- rutile titanium(IV) oxide in P4<sub>2</sub>/mnm, tetragonal, point defect Ni<sub>Ti</sub>, best-case growth conditions for incorporation, μ_Ni = -1.42 eV and μ_Ti = -7.76 eV with the elemental standard states as zero: r2SCAN with HSE06 band edges (remark: not checked against measurements) formation energy in the 0 charge state with the Fermi level at the valence band maximum 1.71 eV, formation energy in the -1 charge state with the Fermi level at the valence band maximum 2.72 eV, formation energy in the -2 charge state with the Fermi level at the valence band maximum 3.98 eV, midgap formation energy 0.61 eV
- amorphous HfO<sub>2</sub> with 6.7×10¹⁴ OH/cm², reaction O-H* + HfCl4 → O-HfCl3* + HCl at a full inhibitor layer of (dimethylamino)trimethylsilane (bound by SiMe3(NMe2) + H* → SiC3H9* + C2H7N; 2.5 per nm²), surface cell area 1.19 nm²: optB88-vdW//r2SCAN+rVV10 (remark: not checked against measurements; one patch of a glass that a learned potential made) transition-state level, with the zero of energy at the separated reactants -0.25 eV, energy barrier with respect to the adsorbed state 0.88 eV, increase in TS energy caused by the inhibitor, relative to the uninhibited surface, each at its best site 1.24 eV, E(adsorbed products) − E(separated reactants) -0.50 eV, overall energy change of reaction from isolated reactants to isolated products -0.32 eV
- bare TiN(100) versus amorphous SiO2 with 4.1 OH per nm², initial uptake of bis(tert-butylimido)bis(dimethylamido)molybdenum after the inhibitor butanal (100 Pa; a layer with a one-molecule gap in each cell wherever it stays), precursor at 10 Pa: transition-state theory on rev-vdW-DF2//r2SCAN+rVV10 (no better than guessing on published processes) (remark: this method missed its lab check on sticking probabilities; first steps on ideal surfaces, not a film's selectivity; one patch of a glass that a learned potential made; the limits are for a further step that takes 1 s or no time; the slab has a lower form; this approach missed its lab check on selectivity; uptake on SiO2 may be too high; uptake on TiN(100) is rough) lower-bound estimate of the decadic logarithm of the uptake-rate ratio of TiN(100) to SiO<sub>2</sub> at 350 °C -28.6, upper bound on log10(r_TiN(100)/r_SiO<sub>2</sub>) at 350 °C -26.3
- solid Mo(C5H12N2S)2(CO)4 (C5H12N2S has SMILES CN(C)C(=S)N(C)C), crystal of discrete molecules packed in P-1, 2 f.u. in the primitive cell: r2SCAN+rVV10//rev-vdW-DF2 (remark: the same calculation in rev-vdW-DF2 missed its lab check on differences between like compounds) vibrationless sublimation energy Δ<sub>sub</sub>E at 0 K 185.0 kJ mol⁻¹, ΔH<sub>sub</sub>(298 K) estimated as ΔE<sub>static</sub> − 2RT 180.1 kJ mol⁻¹
- wurtzite GaN with Lu on 33.3% of the cation sites, (0001) film at +1% biaxial strain, one quasi-random Ga32Lu16N48 cell: r2SCAN+rVV10 (remark: not checked against measurements) longitudinal wave velocity along the c axis at constant electric displacement 5.67 km s⁻¹
- the reaction Al(CH2CHCH2)(C2H5)2* → Al(C2H5)2* + CH2CHCH2* on Al/Ni-terminated NiAl(110): RPBE//rev-vdW-DF2 TS energy vs. gas-phase reactant 0.12 eV
- zinc monoxide, point defect Si<sub>Zn</sub>: r2SCAN with HSE06 band edges (remark: a further charge may be stable) max. stable charge state q 2 e, lowest stable charge state 0.00 e
- amorphous oxide with a metal composition of In:Ga:Zn = 5:1:6, Zn atom (bonded to 4 O; 2.48 Å from the defect) at interstitial H (charge -1; as a hydroxyl; nearest metals Zn at 2.4 Å, Zn at 2.5 Å, In at 2.5 Å, Zn at 2.5 Å and In at 2.9 Å): DFT-r2SCAN (remark: not checked against measurements; a learned potential made the glass; metals trap two of the electrons, and in HSE06 such forms are almost never as stable as charge +1; includes a lasting rearrangement of the glass; without the cell's charged background, about 0.2 eV higher per unit of positive charge; with the core hole its sign may differ) Zn 1s binding energy shift without final-state effects, relative to the Zn average in the defect-free film 0.35 eV, change in the atom's initial-state Zn 1s binding energy on introducing the defect 0.43 eV
- α-Al2O3 in R-3c, Fe on Al's site, neutral, 5 unpaired electrons, 1e20 defects/cm³, averaged over directions: r2SCAN + T-matrix and Boltzmann transport (remark: this method missed its lab check; leaves out scattering by the defect's spin or reorientation) phononic thermal conductivity k<sub>ph</sub> at 200 K 61.6 W/(m K), phononic thermal conductivity k<sub>ph</sub> at 400 K 24.6 W/(m K), phononic thermal conductivity k<sub>ph</sub> at 600 K 16.1 W/(m K)
- clean W(110) surface, reaction [C4H11O3P]* + Mo(PhEt)2 → [C4H11O3P]Mo(PhEt)* + PhEt (Mo(PhEt)2 = bis(ethylbenzene)molybdenum) at a full inhibitor layer of butylphosphonic acid (bound by BuPO3H2 → PC4H10O3* + ½ H2; 5.4 per nm²), surface cell area 1.48 nm²: optB88-vdW//r2SCAN+rVV10 (remark: not checked against measurements; from a constrained structure, not a true saddle) transition-state level, with the zero of energy at the separated reactants 6.04 eV, energy barrier with respect to the adsorbed state 6.94 eV
- gas-phase dissociative electron attachment e⁻ + Rh(acac)(cod) → Rh(cod) + acac⁻, acac: acetylacetonato, cod: 1,5-cyclooctadiene: B2GP-PLYP-D3(BJ)//ωB97X-D3(BJ) (remark: not checked against measurements) thermodynamic energy threshold E<sub>thr</sub> at 0 K 1.70 eV
- Cl-terminated Si<sub>0.5</sub>Ge<sub>0.5</sub>(100)-(2×1) (one Cl per dimer atom) after adsorption of 0.8 O atoms/nm², reaction H2O(g) → O(surface) + H2(g), 1.23 nm² supercell: HSE06//r2SCAN+rVV10 (remark: r2SCAN+rVV10 missed its lab check on metals; a rebuilt layer, which a real surface needn't reach; one random arrangement of the alloy) mean energy of reaction for building up this coverage from zero -0.86 eV
- AlN(10-10) surface terminated by one NH<sub>2</sub> per top-layer Al and one H per top-layer N, reaction N-H* + N-AlMe(OiPr)* → (N)2Al(OiPr)* + CH4 (later ligand exchange; following N-H* + AlMe2(OiPr) → N-AlMe(OiPr)* + CH4; the grafted Al is bonded to one N and one NH2 of the surface), 0.93 nm² supercell: transition-state theory on ωB97M-V//r2SCAN+rVV10 (remark: r2SCAN+rVV10 missed its lab check on barriers; may be largely strain) log10(k/s⁻¹) at 100 °C -10.3, log10(k/s⁻¹) at 200 °C -5.5, log10(k/s⁻¹) at 300 °C -2.3, log10(k/s⁻¹) at 400 °C -0.1
- β-Si3N4(0001) with 6.0 NH2 and 6.0 NH per nm², etch step (*N)2(*NH)SiF + HCl(g) → (*N)(*NH)SiClF + *NH (HCl breaking the Si-N back bond (to *N)), 1.50 nm² cell: r2SCAN+rVV10 (remark: the saddle covers only a later part of the step) QTAIM charge of the reacting Si atom in the transition state 3.12 e, QTAIM charge of the reacting N atom in the transition state -1.94 e, QTAIM charge of the reacting Cl atom in the transition state -0.76 e, QTAIM charge of the reacting H atom in the transition state 0.36 e
- gaseous SiMeCl, name: chloro(methyl)silicon: binary-encounter-Bethe (BEB) theory on Hartree-Fock orbitals with an ωB97M-V threshold (remark: not checked against measurements) peak electron-impact TICS 9.62 Å², energy of the electron-impact ionisation cross-section maximum 64 eV
- Fe(C<sub>2</sub>H<sub>7</sub>NO)(H<sub>2</sub>O)<sub>4</sub>²⁺ (aq), octahedral, quintet, ligand bound by 1 alcohol OH and 1 amine N, protonated at coordinated alcohol O; ligand, in any protonation state: ethanolamine: ωB97M-V/SMD//B3LYP-D4 with no outer waters Wiberg index of the iron–amine nitrogen bond 0.22, Wiberg bond order from Fe to the ligand's alcohol OH 0.13, lowest Fe–OH2 Wiberg bond index 0.15, highest Wiberg bond index (WBI) between Fe and a coordinated water molecule 0.17